Calculated properties

When monoclinic In<sub>5</sub>Rh<sub>2</sub>Ti<sub>4</sub> (space group #10) is calculated with DFT (r2SCAN), the 3d orbital population per Ti atom (occupied states) is 2.8, the centroid of the occupied Ti 3d PDOS (E<sub>F</sub> = 0) is -1.88 eV, the 4d orbital population per Rh atom (occupied states) is 8.3, the centroid of the occupied Rh 4d PDOS (E<sub>F</sub> = 0) is -3.36 eV, the 5s orbital population per In atom (occupied states) is 1.1 and the centroid of the occupied In 5s PDOS (E<sub>F</sub> = 0) is -5.99 eV.
When monoclinic Ir<sub>2</sub>MnTe<sub>6</sub> (space group #12) is calculated with DFT (r2SCAN), the 3d orbital population per Mn atom (occupied states) is 5.5, the centroid of the occupied Mn 3d PDOS (E<sub>F</sub> = 0) is -3.36 eV, the 5d orbital population per Ir atom (occupied states) is 8.1, the centroid of the occupied Ir 5d PDOS (E<sub>F</sub> = 0) is -3.06 eV, the 5s orbital population per Te atom (occupied states) is 1.9 and the centroid of the occupied Te 5s PDOS (E<sub>F</sub> = 0) is -11.87 eV.
When orthorhombic Ge<sub>3</sub>Sc (space group #63) is calculated with DFT (r2SCAN), the 3d orbital population per Sc atom (occupied states) is 2.0, the centroid of the occupied Sc 3d PDOS (E<sub>F</sub> = 0) is -2.16 eV, the 4s orbital population per Ge atom (occupied states) is 1.4, the centroid of the occupied Ge 4s PDOS (E<sub>F</sub> = 0) is -8.41 eV, the 4p orbital population per Ge atom (occupied states) is 2.7 and the centroid of the occupied Ge 4p PDOS (E<sub>F</sub> = 0) is -3.38 eV.
When hexagonal P<sub>2</sub>PdZr<sub>6</sub> (space group #189) is calculated with DFT (r2SCAN), the 4d orbital population per Zr atom (occupied states) is 3.1, the centroid of the occupied Zr 4d PDOS (E<sub>F</sub> = 0) is -1.81 eV, the 4d orbital population per Pd atom (occupied states) is 9.0, the centroid of the occupied Pd 4d PDOS (E<sub>F</sub> = 0) is -4.42 eV, the 3p orbital population per P atom (occupied states) is 3.8 and the centroid of the occupied P 3p PDOS (E<sub>F</sub> = 0) is -3.86 eV.
We ran r2SCAN+rVV10 on triclinic C<sub>12</sub>H<sub>18</sub>Cl<sub>2</sub>N<sub>2</sub>O<sub>2</sub> (space group #2) and found that its 2p orbital population per C atom (occupied states) is 2.8, its band center ε_2p − E<sub>VBM</sub> of occupied C states is -5.13 eV, its 1s orbital population per H atom (occupied states) is 0.6, its band center ε_1s − E<sub>VBM</sub> of occupied H states is -5.73 eV, its 2p orbital population per O atom (occupied states) is 5.0 and its band center ε_2p − E<sub>VBM</sub> of occupied O states is -3.23 eV.
We ran DFT (r2SCAN) on hexagonal BFe<sub>4</sub>Hf (space group #191) and found that its 5d orbital population per Hf atom (occupied states) is 3.0, its centroid of the occupied Hf 5d PDOS (E<sub>F</sub> = 0) is -2.77 eV, its 3d orbital population per Fe atom (occupied states) is 6.8, its centroid of the occupied Fe 3d PDOS (E<sub>F</sub> = 0) is -2.73 eV, its 2p orbital population per B atom (occupied states) is 2.8 and its centroid of the occupied B 2p PDOS (E<sub>F</sub> = 0) is -4.36 eV.
We ran DFT (r2SCAN) on tetragonal In<sub>5</sub>IrSc (space group #123) and found that its 5p orbital population per In atom (occupied states) is 2.1 and its centroid of the occupied In 5p PDOS (E<sub>F</sub> = 0) is -3.71 eV.
We ran r2SCAN+rVV10 on hexagonal AuBaBi (space group #194) and found that its 6p orbital population per Bi atom (occupied states) is 4.4 and its centroid of the occupied Bi 6p PDOS (E<sub>F</sub> = 0) is -2.50 eV.